Calculated properties

Si on Hf's site near the interface of amorphous HfO2 on amorphous InGaZn4O7, 2.5 Å into the amorphous HfO2 from interface 1, at a site bonded to 7 O | TASK (remark: one site in one model; a metastable level in HSE06; includes a wider rearrangement of the stack; not converged with the cell's size; the same calculation in HSE06 missed its lab check) | transition level above valence band of amorphous InGaZn4O7 (+1/0) 0.44 eV